PBE+D4 predicts that Hg2PCl (P3m1) (remark: doubtful) has a Fermi-surface average of v<sub>F</sub> of 3.664 10⁵ m/s. SevenNet-0 (machine-learned potential) predicts that BaKH<sub>3</sub> (Pm-3m) has an atomic volume of 20.6 Å³ per atom. GGA-PBEsol predicts that HfFe<sub>2</sub>BaO<sub>6</sub> (R32) (remark: doubtful) has an atomic volume of 11.1 Å³ per atom. GGA-PBE predicts that a two-dimensional crystal of SbAsN<sub>2</sub> (+2.25% in-plane biaxial strain) has an ionization potential (IP) of 4.84 eV. r²SCAN predicts that a two-dimensional crystal of SnHgS<sub>2</sub> (remark: doubtful) has an electron affinity χ of 4.65 eV. rigid-ion Morse (force field) predicts that MgZn2O3 (I-4m2) (+2.4% biaxial strain in the (001) plane) has an atomic volume of 11.9 Å³ per atom. PET-OMAD-S (machine-learned potential) predicts that TaTi (R-3m) has an atomic volume of 17.4 Å³ per atom. GGA-PBEsol predicts that Ag<sub>6</sub>NAs (P-6m2) has a density of states within about 0.2 eV of the Fermi energy of 0.406 states/eV per atom. When unstrained Cu (phase not stated) is measured, the band gap is 0 eV (a metal, no gap). r2SCAN+rVV10 gives hcp Cu (+1.6% (0001) biaxial strain) a calculated VBM–CBM gap of 0.00 eV. HSE06@PBE predicts that spinel In<sub>2</sub>ZnO<sub>4</sub> (Fd-3m) (+1% (001) biaxial strain) has a calculated VBM–CBM gap of 2.57 eV. PBE+D3(BJ) gives PbBa<sub>3</sub>O (Pm-3m) (with the lattice vectors of Sr<sub>3</sub>PbO) a VRH Poisson's ratio of 0.277, an isotropic aggregate V<sub>P</sub> of 4.228 km/s, a transverse acoustic velocity v<sub>T</sub> in polycrystalline form of 2.348 km/s and a Debye temperature from elastic constants of 256.9 K. GGA-PBEsol predicts that CdZrNi2In (Cmmm) (-0.5% uniaxial strain along [001]) has a longest Cd–neighbour distance in the first coordination sphere of 2.721 angstrom.